Computed values

compound; symmetry; case; method; remark; result
aqueous cleavage of the Si-O bond of Si(OH)-O at a corner of the cube Si8O12, whose other corners bear H (a cluster model of SiO2) by water (helped by H3PO4); -; extra explicit waters: 3, etchant: 1 M, mechanism: associative; ωB97M-V/SMD//B3LYP-D4; this method missed its lab check; "ΔG of the reactant complex vs. separated reactants (25 °C) 11.6 kJ/mol; G(adduct intermediate) − G(separated reactants) at 25 °C 89.8 kJ/mol; ΔG(separated reactants → TS2) for Si–O bond cleavage with transfer of hydrogen at 25 °C 96.0 kJ/mol; relative Gibbs energy of the post-reaction complex (25 °C, separated reactants as zero) 26.7 kJ/mol"
polar orthorhombic hafnium(IV) oxide; Pca21; N_O defect, at the O site with 3 Hf neighbors (average distance 2.10 Å), spin moment 1 μB in the +4 charge state and 0 μB in the +3 charge state; hybrid DFT (HSE06); "it has rearranged away from the named sites; one charge is never the lowest (negative U)"; "total mass-weighted distortion ΔQ (+4/+3) 2.92 amu^½ Å; largest atom displacement on changing charge state, +4/+3 0.18 angstrom"
reaction Ti(CH3)Cp2* → Ti(CH3)(Cp)* + (Cp)* on N/Ti-terminated TiN(100); -; -; harmonic transition-state theory on RPBE//rev-vdW-DF2; -; "log10(k1/s⁻¹), forward step, T = 200 °C 12.9; log10(k1/s⁻¹), forward step, T = 300 °C 12.9; log10(k1/s⁻¹), forward step, T = 400 °C 13.0; log10 of the backward rate constant in site⁻¹ s⁻¹ at 300 °C and unit coverages 8.6"
P21/c monoclinic phase of HfO2 with Ca dopants on 6.25% of cation sites and Nb co-dopants on 12.5%; -; 0 GPa, Hf26Nb4Ca2O64 quasirandom supercell, single configuration; HSE06 on r2SCAN+rVV10 geometries; not checked against measurements; calculated bandgap energy (counting any defect levels) 4.55 eV
reconstructed, F-bearing fluorinated wurtzite ZnO(10-10) surface with 1.5 HF/nm² adsorbed; -; 1.34 nm² surface cell; r2SCAN+rVV10; a rebuilt layer, which a real surface needn't reach; surface-modification-induced change in vacuum level relative to the electrostatic potential at the slab center -0.25 eV
atomic Fe on a single ZrS2 sheet (1T polytype, isolated adatom); -; -; rev-vdW-DF2; the same calculation in r2SCAN+rVV10 missed its lab check on barriers; Ea for hopping along the fast-diffusion direction 1.303 eV
free-standing (100) slab of polar orthorhombic (Pca21) HfO2 with 6 cation layers; -; polar axis c, 1×2 cell, bare, 2 Nd for Hf and 1 O vacancy per 51 Å² cell, dopants in the middle layers; one-shot HSE06 on r2SCAN+rVV10 orbitals and geometries; "not checked against measurements; the doped film is only metastable; includes a rearrangement of a face"; E_sol(Nd), hexagonal Nd2O3 consumed, monoclinic HfO2 released 0.730 eV per Nd
the reaction Ta(N(CH3)2)4(NH3)* → Ta(N(CH3)2)3(NH3)* + N(CH3)2* on N-terminated ε-TaN(10-11); -; -; RPBE//rev-vdW-DF2; -; activation energy from the adsorbed reactant 0.03 eV
O vacancy near the interface of SiO2 on the ±c polar faces of 4H-SiC; -; 5.0 Å deep in amorphous SiO2 measured from interface 1, SiO2 on the (0001) Si face of 4H-SiC; DFT (r2SCAN); "one site in one model; a metastable level in HSE06; the same calculation in HSE06 missed its lab check"; +2/+1 trap level above the valence band edge of 4H-SiC 0.03 eV
amorphous Ga2O3 (a-Ga2O3); -; "O atom (neighbours Ga at 1.82 Å (which has 4 O), Ga at 1.94 Å (5 O), Ga at 1.98 Å (6 O); 2.28 Å from the defect) at an O vacancy (charge +2; the missing O was bonded to 3 Ga; nearest metals Ga at 2.1 Å, Ga at 2.1 Å, Ga at 2.2 Å, Ga at 3.1 Å and Ga at 3.1 Å), convolved with a 1 eV broadening function, energies calibrated on the observed peak of ZnO"; LAK with a full core hole on r2SCAN geometries; "such values missed their lab check; a learned potential made the glass"; "O K-edge XANES onset energy at σ = 0.25 Mb 532.77 eV; O K-edge XAS intensity-weighted average energy (IWAE, 528–548 eV) 538.94 eV; photon energy of the 1st of 4 absorption maxima at the oxygen K edge 533.8 eV; absorption peak position E_peak at the O K edge (peak 2 of 4) 536.4 eV; O K-edge XANES peak position (peak 3 of 4) 540.0 eV; photon energy of the 4th of 4 absorption maxima at the oxygen K edge 543.0 eV"
α-cristobalite SiO2(101) with 4.9 single silanols per nm²; -; "reaction O-SiHCl2* + H2O → O-SiHCl(OH)* + HCl (co-reactant's ligand exchange; following O-H* + SiHCl3 → O-SiHCl2* + HCl; the grafted Si is bonded to one O of the surface), 1.63 nm² cell"; transition-state theory on RPBE//r2SCAN+rVV10; r2SCAN+rVV10 missed its lab check on barriers; "log10(rate/s⁻¹) per free site from the gas at 1 Torr, 100 °C -2.1; log10(rate/s⁻¹) per free site from the gas at 1 Torr, 200 °C -1.3; log10(rate/s⁻¹) per free site from the gas at 1 Torr, 300 °C -0.8; log10(rate/s⁻¹) per free site from the gas at 1 Torr, 400 °C -0.3; log10 k_ads→TS (k in s⁻¹) at 100 °C 4.9; log10 k_ads→TS (k in s⁻¹) at 200 °C 6.5"
SnO2(110) (rutile), originally bare, carrying 4.7 adsorbed H per nm²; -; 1.29 nm² surface cell; r2SCAN+rVV10; "a rebuilt layer, which a real surface needn't reach; electrons probably enter the slab's conduction band, so it's sensitive to the cell and method; from a provisional projection; sensitive to the slab's thickness"; "ICOHP_avg,before of retained O–Sn back bonds for surface O that ends up bonded to 1 added H -5.78 eV; post-modification mean ICOHP of surviving back bonds to Sn at surface O bonded to 1 added H -3.85 eV"
gaseous MoOCl(NEtMe); -; name: chloro(ethylmethylamido)oxomolybdenum; binary-encounter-Bethe (BEB) theory on G0W0 levels//ωB97X-D3(BJ); "not checked against measurements; a ground state's spin is unsure"; "maximum total electron ionization cross section σ_max 21.3 Å²; electron energy at the ionization cross section maximum 75 eV"
Mo(110)-(2×1)-O, 0.5 ML O in threefold hollow sites; -; one impact of a neutral 50 eV Ar atom, incident at 30° from the normal, on a line that passes 0.18 Å from Mo at the top and 1.82 Å from O 1.1 Å above the top, slab at 0 K; r2SCAN molecular dynamics; one trajectory, not a mean; "final kinetic energy of the remaining atoms after 555 fs 6.36 eV; potential energy change at the end of the simulation (555 fs) 6.85 eV; total energy absorbed by the damping that represents the bulk at the final time of 555 fs 25.17 eV"
Si(100)(2×1)-Cl, one Cl atop each dimer atom; -; "etch step (*Si)2(*SiCl)SiCl + Cl(g) → (*Si)2SiCl2 + *SiCl• (Cl• breaking the Si-Si dimer bond; biaxially strained by -2%), 1.14 nm² surface cell"; RPBE//r2SCAN+rVV10; "r2SCAN+rVV10 missed its lab check on barriers; a barrierless path may exist; semilocal DFT tends to lower or remove radicals' barriers; the saddle may be that of another motion"; reverse barrier height referenced to an intermediate 0.82 eV
a-InGaZnO4 (6.9 OH/nm²); -; "F atom (in a molecule with no bond to the surface; bonded to Xe; accepting an H bond from O; one of 2 alike) of intact adsorbed XeF2, at a coverage of 0.86/nm²"; r2SCAN+rVV10; "one small patch, and a learned potential made the glass; the surface is metastable, as it has a lower form; at best metastable, as a reacted form is lower"; "fluorine–xenon bond length 2.00 angstrom; H-to-acceptor distance in the hydrogen bond received from oxygen 2.07 angstrom; z coordinate relative to the highest non-hydrogen atom of the slab without adsorbate 1.1 angstrom"
second intermediate in the aqueous cleavage of the Si-O bond of SiF3-OAl(OH)3⁻ (a cluster model of a silicate of Al) by HF; -; "3 further explicit waters, etchant at 1 mol/L, associative path; at this point: adduct"; ωB97M-V/SMD//B3LYP-D4; -; "Wiberg bond order between the central Si and the leaving O 0.60; partial charge on the central Si from IAO population analysis 2.07 e; intrinsic atomic orbital (IAO) charge of the departing oxygen -0.88 e"
TiSi2; Fddd; Os migration by the vacancy mechanism, on Ti's site, paired with a vacancy of Ti, axes a < b < c; DFT (r2SCAN); "not checked against measurements; activation energies built on it missed their lab check"; "diffusion barrier along [011] 4.50 eV; upper bound on the migration barrier for three-dimensional diffusion 4.63 eV; E_saddle,max (solute hops) − E_min (solute–vacancy pair) 4.50 eV"
bare Ru(0001) surface; -; gain peak (mostly the N-H stretch of NH bonded to N and two Ru) in the infrared difference spectrum (after less before, reacting groups only, field normal to the surface, 20 cm-1 line width) of the step N2H4 → NHNH2* + H* (N2H4 dissociates at a bond to H), cell area 1.0 nm²; r2SCAN+rVV10; "not checked against measurements; the product may have lower forms"; gain in integrated IR intensity per cell, taken as that of one line of matching height 1.8 km/mol
bare Ge(100) showing the p(2×2) buckled-dimer structure; -; "reaction SiCl3* → SiCl2* + Cl* (further dissociation; following Si2Cl6 → SiCl3* + SiCl3*; the grafted Si is bonded to one Ge of the surface; SiCl3 = trichlorosilyl), 1.28 nm² surface cell"; rev-vdW-DF2//r2SCAN+rVV10; not checked against measurements; "reaction energy (negative = exothermic) 0.21 eV; ΔEr (product at best site found) -0.02 eV"
rutile titanium(IV) oxide; -; Pd_Ti defect, charge -1, spin 1/2, about D2h symmetry, nucleus: O with 2 Ti at 1.86 to 1.87 Å and 1 Pd at 2.11 Å, 2.11 Å from the atom with the most spin, mean of 2 alike; r2SCAN on HSE06 geometries; -; "quadrupolar coupling constant χ of oxygen-17 -3.39 MHz; atomic spin population (Voronoi partitioning) 0.074 electrons"
(-111) surface of monoclinic ZrO2, originally clean, then F-substituted (O replaced by 2 F, 0.8 per nm²); -; recoil ejection of ZrF from the surface, ZrF with its bridging ligands kicked collectively along the outward normal, 5 Zr–O + 1 Zr–F + 1 F–Zr bonds to the surface, Zr depth 1.15 Å below the top atom, cell area 1.33 nm², 0 K; PBEsol on r2SCAN geometries; not checked against measurements; frozen-fragment dissociation energy for loss of neutral ZrF 20.99 eV
SiH3N(CH3)2 adsorbed on Ru/Si-terminated CsCl-type RuSi(110) precovered with 2.1 tmm per nm²; -; 0.97 nm² cell, tmm: trimethylenemethane; optB88-vdW//rev-vdW-DF2; "the same calculation in rev-vdW-DF2 missed its lab check on clean surfaces; an adsorbed state may be short-lived; it may split as it lands"; "adsorption energy, with more negative values meaning stronger binding -1.74 eV; ΔE_ads relative to the clean surface (positive = weaker adsorption) 0.20 eV"
O-deficient site (V_O) with added N close to the a-Al2O3/a-InGaZn4O7 interface; -; distance from interface 1 into the amorphous InGaZn4O7: 6.4 Å; HISS; "one site in one model; a lower structure may be missing; the passivant doesn't stay bonded at the defect; a nearby site is lower; a lower state of another sort isn't counted; includes a wider rearrangement of the stack; not checked against measurements"; "energy released on binding a free N atom, with the Fermi level at the valence-band maximum of amorphous InGaZn4O7 7.76 eV; binding energy Eb referenced to an isolated N atom, positive for a bound state, for the Fermi level at the middle of the amorphous InGaZn4O7 band gap 2.67 eV"